First-principles data

Crystal & Symmetry & Functional & Electrons per atom (filled shells, Si 3p) & Band centre from the Fermi level (filled shells, Si 3p) [eV] \\
\hline
Sr2Pt4GaSi3 & P-4m2 & r²SCAN & 3.0 & -3.80 \\